Computed values

## Ag12SbSn3 in Fmm2
PET-OMat-S (machine-learned potential) results
bulk modulus: 74 GPa

## O2Si in C2/m
r2SCAN results
bulk modulus: 257 GPa
experimental value: O2Si (amorphous, fused quartz): bulk modulus 36.5 GPa

## K2NiTe2 in C2/m
PET-OMat-S (machine-learned potential) results
bulk modulus: 24 GPa

## Na2NbO6Ta in R3
PBEsol results
bulk modulus: 126 GPa

## Cs3K3SSe3Te2 in R3
SevenNet-0 (machine-learned potential) results
bulk modulus: 8 GPa

## Cu2GeS2Se in Imm2
PBEsol results
bulk modulus: 81 GPa

## Ga2Pt3ZnZr3 in Amm2
PET-MAD-S 1.6 (machine-learned potential) results
bulk modulus: 158 GPa

## Ag6Pt2Ta in Immm
EAM (force field) results
bulk modulus: 132 GPa

## Cl3INa2Sn in Amm2
PET-OMat-S (machine-learned potential) results
bulk modulus: 14 GPa

## Fe2NiPdPt2 in Cm
EAM (force field) results
bulk modulus: 202 GPa

## SrMgAu2Ga2 in P-3m1
PET-OMat-S (machine-learned potential) results
bulk modulus: 56 GPa

## AgPdSr2 in P4/mmm
PET-OMAD-S (machine-learned potential) results
bulk modulus: 39 GPa

## Ag8In3 in C2/m
PET-OMAD-S (machine-learned potential) results
bulk modulus: 94 GPa

## Br6CsSbSr in P312
PBEsol results
bulk modulus: 10 GPa

## Au8Ga3Sn2 in C2/m
PBEsol results
bulk modulus: 88 GPa

## CrNbRuTa in P4mm
PBEsol results
bulk modulus: 252 GPa

## Al2Ga4Te3S3 in Cm
PET-OMat-S+D3(BJ) (machine-learned potential) results
bulk modulus: 26 GPa

## YTaN2 in R-3m
PBEsol results
bulk modulus: 257 GPa

## Mg2Pb4S5Sn2Te3 in P1
PET-OMAD-S (machine-learned potential) results
bulk modulus: 29 GPa

## P3Sc4Te in P63/mmc
PBEsol results
bulk modulus: 95 GPa

## Cu2HfMg2O8Si in C2/m
MACE-MPA-0 (machine-learned potential) results
bulk modulus: 139 GPa

## Na2AlScTeSe3 in C2/m
PET-OMat-S (machine-learned potential) results
bulk modulus: 40 GPa

## Cu4GeSnTe6 in Cm
PET-MAD-S 1.6 (machine-learned potential) results
bulk modulus: 51 GPa

## AlN7Sc6 in I4/mmm
MACE-MPA-0 (machine-learned potential) results
bulk modulus: 197 GPa